Calculated properties

RuVCN (space group P3m1), Sb substituting for V (next to 6 N), 1 in 8 by GGA-PBEsol -> substitution energy 7.31 eV
tetragonal InSc₄N₅ (space group #87) by GGA-PBE -> volume 11.8 Å^3/atom
monoclinic AlB₃N₃P (space group #8) by GGA-PBEsol -> volume 9.9 Å^3/atom
orthorhombic TiZrSi₂ (space group #31), Vac(Si)⁰ center (next to 2 Si, 3 Ti and 4 Zr), 32-atom cell by GGA-PBE -> D(E) averaged from about 0.4 eV below to about 0.4 eV above EF 0.520 states/eV per atom
In2AlP3 (space group Imm2), (010) surface, 6.1 Å film by HSE06@PBE -> E_vac − E_CBM 4.42 eV
Si3Ge (space group P-4m2) by r²SCAN -> volume 20.7 Å^3/atom
orthorhombic Ga₄P₃As (space group #38), Ga(P)⁰ center (site 1 of 2), 32-atom cell, from the pure elements by GGA-PBEsol (remark: doubtful: it includes the strain energy of another functional's geometry) -> E_f 2.25 eV
zirconium (Zr), (0001) film, about 13 Å thick, with Ti for the outermost Zr by GGA-PBEsol -> vacuum work function 3.99 eV
PbFCl-type SrFCl(100) surface, 10.4 Å film by r2SCAN+D3(BJ)-ATM+SOC -> ionization potential 6.89 eV
monoclinic AlGa₃In₂As₆ (space group #8), Ga(In)⁰ center (site 1 of 2), 36-atom cell by GGA-PBEsol -> mean radial displacement of the defect's first coordination shell (positive outward) -0.135 Å, displacement d_max of the most displaced host atom 0.146 Å
trigonal Ga₂SeS (space group #156) by DFT-LDA -> calculated minimum vertical band gap 1.057 eV
trigonal ZrCdCSe(11-20) surface (space group #156), 8.0 Å film by GGA-PBE -> nearest-neighbor distance averaged over all atoms 2.300 Å, film thickness t from the outermost nuclear positions 6.088 Å, shortest nearest-neighbor distance 2.083 Å